When Cr6C3N [C2/m] is calculated with r2SCAN meta-GGA, the chromium 3d density of states at the Fermi energy per eV per chromium atom is 0.71, the carbon 2p density of states at the Fermi energy per eV per carbon atom is 0.14 and the nitrogen 2p density of states at the Fermi energy per eV per nitrogen atom is 0.098.

When YbLu2Po4 [No. 10] is calculated with r2SCAN+rVV10, the ytterbium 5d density of states at the Fermi energy per eV per ytterbium atom is 0.004, the ytterbium 4f density of states at the Fermi energy per eV per ytterbium atom is 1.19, the lutetium 5d density of states at the Fermi energy per eV per lutetium atom is 0.007, the lutetium 4f density of states at the Fermi energy per eV per lutetium atom is 0.00 and the polonium 6p density of states at the Fermi energy per eV per polonium atom is 0.005.

We ran r2SCAN meta-GGA on Au5In4Al [No. 1] and found that its gold 5d density of states at the Fermi energy per eV per gold atom is 0.073, its indium 5s density of states at the Fermi energy per eV per indium atom is 0.13, its indium 5p density of states at the Fermi energy per eV per indium atom is 0.33 and its aluminum 3p density of states at the Fermi energy per eV per aluminum atom is 0.30.

We ran r2SCAN meta-GGA on Ti7Ga2 [No. 164] and found that its titanium 3d density of states at the Fermi energy per eV per titanium atom is 1.04, its gallium 4s density of states at the Fermi energy per eV per gallium atom is 0.019 and its gallium 4p density of states at the Fermi energy per eV per gallium atom is 0.24.